1. Mg4FePt5Pd4 (Cm), pair arrangement: intermediate: HISS (remark: doubtful: it includes the strain energy of another functional's geometry) binding energy Eb of the defect pair (negative for attraction) 1.125 eV
2. Ga12Al4AsN13P2 (P3m1), two widely spaced dopants: TM (remark: doubtful: it includes the strain energy of another functional's geometry) binding energy Eb of the defect pair (negative for attraction) -1.370 eV